KLaCl4 (P4/mmm) by DFT-HSE06 → mass density 3.004 g/cm³, mean nearest-neighbour (NN) spacing 2.985 Å, cell parameter a 4.874 Å, lattice parameter c 7.440 Å, mean bond length between the Cl site and its 9 nearest neighbours 3.263 Å
matlockite-type BaFCl (P4/nmm) by DFT-PBEsol → mass density 4.664 g/cm³, mean nearest-neighbour (NN) spacing 2.815 Å, cell parameter a 4.358 Å, lattice parameter c 7.189 Å, mean bond length between the Cl site and its 9 nearest neighbours 3.285 Å; vs expt.: density 4.51 g/cm³ (tetragonal, 291 K), a = 4.391 Å (PbFCl type)
monoclinic Au₄CdAl₃Ba₃ (Cm, #8) by DFT-PBEsol → mass density 8.674 g/cm³, mean nearest-neighbour (NN) spacing 2.872 Å, cell parameter a 17.07 Å, lattice constant b 4.510 Å, lattice parameter c 7.783 Å, β (conventional cell) 117.1 °
rhombohedral Zr₆CSn (R-3, #148) by DFT-r2SCAN → mass density 6.692 g/cm³, mean nearest-neighbour (NN) spacing 2.380 Å, cell parameter a 8.692 Å, lattice parameter c 7.714 Å, mean bond length between the Sn site and its 12 nearest neighbours 3.210 Å